CaZn2 (P6/mmm) (+2% biaxial strain in the (0001) plane, other dimensions held) was studied in PBE (remark: doubtful), where its E(ε) − E(0) equals 4.852 meV/atom. A 2D sheet of ZrHfS4 (ε_biax = +3% in plane) was studied in SevenNet-l3i5 (machine-learned potential), where its E(ε) − E(0) equals 18.64 meV/atom and its mean in-plane stress (σxx + σyy)/2 (negative in compression) equals 2.401 N/m. Within r²SCAN, ScInN2 (R-3m) (+1.6% biaxial strain in the (0001) plane) is found to have an E(ε) − E(0) of 8.592 meV/atom and an average in-plane normal stress (+ tensile, − compressive) of 6.962 GPa. In6P5As (C222) ((001)-plane biaxial strain: -2.4%) was studied in PET-MAD-S 1.6 (machine-learned potential), where its E(ε) − E(0) equals 7.710 meV/atom and its average in-plane normal stress (+ tensile, − compressive) equals -2.017 GPa. SnMgCSe (R3m) (-2.4% [11-20] uniaxial strain, lateral dimensions fixed) was studied in LDA, where its E(ε) − E(0) equals 3.588 meV/atom and its stress along the uniaxial loading direction (positive for tension) equals -2.303 GPa. Within PET-OMat-S (machine-learned potential), B1 magnesium oxide (-0.8% uniaxial strain parallel to [111]) is found to have an E(ε) − E(0) of 0.608 meV/atom and a stress along the uniaxial loading direction (positive for tension) of -2.550 GPa. Within GFN1-xTB (tight binding), 4H-silicon carbide (+1% uniaxial strain parallel to [0001]) is found to have an E(ε) − E(0) of 1.484 meV/atom and a stress along the uniaxial loading direction (positive for tension) of 4.203 GPa. CaMgGe (F-43m) (-1% biaxial strain in the (111) plane) was studied in SevenNet-0 (machine-learned potential), where its E(ε) − E(0) equals 1.115 meV/atom and its average in-plane normal stress (+ tensile, − compressive) equals -0.689 GPa. In3Sc5N8 (Pmm2) (+2.4% [010] uniaxial strain, lateral dimensions fixed) was studied in PBE, where its E(ε) − E(0) equals 5.638 meV/atom and its stress along the uniaxial loading direction (positive for tension) equals 6.195 GPa. Within PET-MAD-S 1.6 (machine-learned potential), Ta3VO10 (Amm2) (+2.25% biaxial strain in the (100) plane, other dimensions held) is found to have an E(ε) − E(0) of 11.80 meV/atom and an average in-plane normal stress (+ tensile, − compressive) of 4.970 GPa. Within PET-OMat-S (machine-learned potential), a 2D sheet of Sb4Se5S (uniaxial strain of +1.6% in the sheet plane, transverse to the shortest primitive vector) is found to have an E(ε) − E(0) of 0.342 meV/atom and an in-plane uniaxial stress (+ tensile, − compressive) of 0.197 N/m. CuAlTi2O6 (R3) (-1.5% biaxial strain in the (0001) plane) was studied in PET-MAD-S 1.6 (machine-learned potential), where its E(ε) − E(0) equals 6.492 meV/atom and its average in-plane normal stress (+ tensile, − compressive) equals -7.044 GPa. Within PET-OMAD-S (machine-learned potential), Sc4Co7Ge6 (Im-3m) (+1.6% uniaxial strain along [111]) is found to have an E(ε) − E(0) of 2.614 meV/atom and a stress along the uniaxial loading direction (positive for tension) of 3.820 GPa. Within PET-MAD-S 1.6 (machine-learned potential), ZnIn2SiO6 (R-3) (+1% biaxial strain in the (0001) plane) is found to have an E(ε) − E(0) of 2.898 meV/atom and an average in-plane normal stress (+ tensile, − compressive) of 4.402 GPa. Ba2AgSb (Fm-3m) (+1.12% shear strain between [110] and [001]) was studied in PBE, where its E(ε) − E(0) equals 0.226 meV/atom and its shear stress component equals 0.177 GPa. Within PET-OMat-S (machine-learned potential), Al8C4S3O (R3m) ((0001)-plane biaxial strain: +1.5%) is found to have an E(ε) − E(0) of 5.995 meV/atom and an average in-plane normal stress (+ tensile, − compressive) of 4.127 GPa.